DFT results

With r²SCAN, we obtain for the Σ5 (001) twist grain boundary in CsCl-type RhAl (remark: not checked against measurements) a Griffith work of fracture to the crystal's plain, relaxed surfaces of 4.30 J/m² and a W_sep (perfect crystal, cleaved on the boundary planes) of 5.96 J/m².